Computed values

Within r²SCAN+U with the gap of HSE06, with independent particles, Han purple (BaCuSi2O6) (I4/mmm) is found to have an extinction coefficient κ of the film at a wavelength of 248 nm of 0.18 and a thin-film refractive index (n) at λ = 248 nm of 1.87.
Within DFT (r2SCAN), Ga2OF4 (P-3c1) is found to have a G-modulus of 59 GPa and a modulus of elasticity in tension of 145 GPa.
Co2NiCaO6 (Cm) was studied in DFT (r2SCAN), where its total magnetic moment per atom equals 0.00 μB/atom.
Within r²SCAN+rVV10, the trifluoramine oxide(11-23) surface (R3m) is found to have a surface formation energy of 0.05 J/m².